1. Hf3ZrSe5Te3 (space group P1), Nb substituting for Hf (next to 4 Se and 2 Te), 1 of 6 replaced: LDA (remark: doubtful: it includes the strain energy of another functional's geometry) energy of substitution 1.70 eV
2. BiSb2Te4 (space group R-3m), ultrathin sheet, number of layers: 2: r2SCAN+D3(BJ) computed VBM–CBM gap 0.00 eV
3. Hf5Co4Pd (110) surface (space group P4/mmm), 8.8 Å slab: r2SCAN computed VBM–CBM gap 0.00 eV
4. Hf4AlC2Te (11-20) surface (space group P-6m2), 8.4 Å slab: PET-OMat-S (machine-learned potential) surface energy 1.67 J/m^2
5. Sn5Ge9Si2 (space group Cm), neutral Sn vacancy (site 5 of 5), 48-atom cell, from the pure elements: r2SCAN+D3(BJ) (remark: doubtful) E_form 2.32 eV
6. Y4MnRe5Ni2Si8 (space group I-42m): SevenNet-l3i5 (machine-learned potential) transverse acoustic velocity vT in polycrystalline form 2.379 km/s, elastic Debye temperature θD 312.2 K
7. Mg6AgAl (space group I4/mmm), (100) surface, 11.2 Å film: HSE06 workfunction 3.69 eV
8. Mg2Zn2S3Se (space group R3m), Al substituting for Zn (next to 4 S), 1 of 8 replaced: r2SCAN energy of substitution 1.15 eV
9. Fe5PtPd3Ni (110) surface (space group P4mm), 7.5 Å slab: r2SCAN+rVV10 (remark: doubtful: it includes the strain energy of another functional's geometry) surface energy 2.36 J/m^2
10. Hf3Rh2NiGa3 (space group P31m): optB86b-vdW density of states within about 0.4 eV of the Fermi energy 0.503 states/eV per atom
11. NbAu4 (space group I4/m), (110) surface, 13.5 Å film: r2SCAN computed VBM–CBM gap 0.00 eV
12. Y3Zn2Ga (space group P4/mmm): PBEsol c33 100.6 GPa, c44 55.97 GPa, Poisson's ratio (Hill) 0.264, longitudinal wave velocity of the polycrystalline aggregate 4.519 km/s, transverse acoustic velocity vT in polycrystalline form 2.558 km/s, elastic Debye temperature θD 302.8 K
13. Sr2Zn4AlGe3 (space group P-4m2): AM05 density of states within about 0.4 eV of the Fermi energy 0.231 states/eV per atom
14. Hf2SSe3 (space group Pmn21), sheet, 1 layer: HISS CBM depth below vacuum 4.87 eV
15. elemental manganese (0001) surface (space group P63/mmc), 15.9 Å slab: PBEsol+DMFT largest persistent d-electron local moment in the paramagnet 0.664 μ_B, largest instantaneous d-electron local moment 2.267 μ_B, mass enhancement factor 1.642
16. BiSbTe3 (space group R3m): rev-vdW-DF2 V/N 33.7 Å3/atom
17. WMo3Se4Te4 (space group Cm), ultrathin sheet, number of layers: 3: r2SCAN+D3(BJ) (remark: doubtful) E_vac − E_VBM 5.64 eV
18. stannite Cu2HgSnSe4, vanadium substituting for Sn, 1 of 5 replaced: PBEsol net μ_spin per cell 0.926 μ_B, largest local magnetic moment (spin contribution) 1.019 μ_B
19. UCu2As2 (space group P-3m1), Pt substituting for Cu, 1 of 12 replaced: PBEsol density of states within about 0.4 eV of the Fermi energy 1.057 states/eV per atom, near-EF spin polarization 84.64 %, net μ_spin per cell 11.01 μ_B, largest local magnetic moment (spin contribution) 1.780 μ_B
20. HfNb2N (101) surface (space group P4/nmm), 9.3 Å slab: r2SCAN density of states within about 0.2 eV of the Fermi energy 0.820 states/eV per atom
21. CuPdCo8Ni (space group Cm): r2SCAN magnetization M 1.44 μ_B/atom
22. Sr4GaBi (space group C2/c), Pb substituting for Bi, 1 of 4 replaced: HSE06 density of states within about 0.4 eV of the Fermi energy 0.532 states/eV per atom
23. Sr2Cu, (110) slab, ~8 Å thick, outermost Cu replaced by Pd: r2SCAN workfunction 2.59 eV
24. fcc Fe (space group Fm-3m), Pt substituting for Fe, 1 in 27: optB88-vdW (remark: doubtful: it includes the strain energy of another functional's geometry) energy of substitution -0.62 eV